DFT results

ZrSiTe4 (Cmc21) was studied in r2SCAN and r2SCAN+rVV10, where its static ε_r equals 15.6.
Within r2SCAN, ErAl₃(BO₃)₄ (R32) (remark: signs depend on the cell's orientation) is found to have a d11 coefficient for second-harmonic generation of 1.73 pm/V.